Simulation summary

1. tin zirconium sulfide SnZrS3 (Pnma), (010) surface plane, 3.7 Å slab: r²SCAN+D3(BJ) surface energy σ 0.5 J m-2
2. CaBi (P4/mmm), (110) surface, 5.2 Å film: PBEsol surface energy σ 0.6 J m-2
3. intermetallic Ti2RuRh(110) (Fm-3m), 4.3 Å slab: CHGNet 0.3.0 (machine-learned potential) surface energy σ 1.0 J m-2
4. MgTe (Pmmn), (010) surface, 21.0 Å film: r²SCAN surface energy σ 0.3 J m-2
5. lanthanum cobalt palladium phosphide LaCoPdP2 (P4/nmm), (110) surface plane, 6.2 Å slab: LDA (remark: doubtful: it includes the strain energy of another functional's geometry) surface energy σ 1.6 J m-2
6. barium sulfide BaS3 (Aea2), (100) surface plane, 3.4 Å slab: r²SCAN surface energy σ 0.3 J m-2
7. V5Cr3 (P4/mmm), (110) surface, 4.1 Å film: HSE12s (remark: doubtful: it includes the strain energy of another functional's geometry) surface energy σ 3.1 J m-2
8. barium gold gallium germanide BaAu2GaGe (P4/nmm), (100) surface plane, 4.6 Å slab: HSE12s+SOC (remark: doubtful: it includes the strain energy of another functional's geometry) surface energy σ 0.6 J m-2
9. intermetallic YCu4Zn2(100) (I4/mmm), 12.7 Å slab: r²SCAN+SOC (remark: doubtful: it includes the strain energy of another functional's geometry) surface energy σ 1.5 J m-2
10. intermetallic Y3Ru2Au(110) (P4/mmm), 12.0 Å slab: SevenNet-l3i5 (machine-learned potential) surface energy σ 0.9 J m-2
11. intermetallic LaNi2In(10-10) (P6_3/mmc), 11.5 Å slab: r²SCAN surface energy σ 1.5 J m-2
12. scandium zirconium nitride Sc4ZrN5 (Immm), (010) surface plane, 6.7 Å slab: PET-MAD-S 1.6 (machine-learned potential) surface energy σ 1.6 J m-2